r2SCAN+rVV10 predicts that KPaTe₂ [R3̄m, no. 166] has an E_F-referenced center of mass of the occupied Te 5s partial DOS of -11.68 eV, a Te 5p electron count per atom (filled states) of 4.5 and an E_F-referenced center of mass of the occupied Te 5p partial DOS of -3.33 eV.